DFT results

Task: estimate the PBEsol result for Zr2VCoCu2 in C2/m.
Answer: density of states within about 0.4 eV of the Fermi energy 1.081 states/eV per atom, VRH shear modulus G 64.35 GPa, E<sub>VRH</sub> 170.4 GPa, max. Γ phonon freq. (computed cell) 304.6 1/cm, ΔE<sub>mix</sub> vs. R-3m Zr<sub>2</sub>VCo<sub>3</sub> and R-3m Zr<sub>2</sub>VCu<sub>3</sub> 17.55 meV per atom and Poisson's ratio ν<sub>H</sub> in the Hill approximation 0.324

Task: estimate the r2SCAN+SOC result for a P<sub>N</sub> center (next to 6 Ta) in Ta<sub>3</sub>MoN<sub>2</sub> in P3m1 (1-in-8 replacement).
Answer: density of states within about 0.4 eV of the Fermi energy 0.518 states/eV per atom